Computed values

hexagonal La2O3 (P-3m1), Sb on La's site, charge +1, spin 1/2, about C3v symmetry, nucleus: Sb with 4 O at 1.99 Å, part of the defect and with the most spin by PBEsol on HSE06 geometries (remark: this charge is never the stable one; the isotropic part lacks core polarization; in a test radical the isotropic part was over 25% off the all-electron value) => isotropic ¹²¹Sb hyperfine coupling a 7313 MHz, axial ¹²¹Sb hyperfine coupling b (A∥ = a + 2b) 147 MHz